Simulation summary

compound & symmetry & case & theory & result \\
\hline
Mg2AgInSe4 & I-42m & - & DFT-HSE06 & calculated widest gap near the Fermi level 2.225 eV; calculated gap between filled and empty levels 2.225 eV \\
SnB2O3F2 & P31m & aluminum on the tin site, 1 in 8 & vdW-DF & net spin moment of the cell 1 μB; largest spin moment on one atom 0.727 μB \\
Sn3Ge4 & C2/m & - & PET-MAD-S 1.6 (machine-learned potential) & volume 28.2 Å³ per atom \\
In2Bi3Sb & P-6m2 & - & DFT-r2SCAN & density of states within about 0.4 eV of the Fermi level 0.522 states/eV per atom \\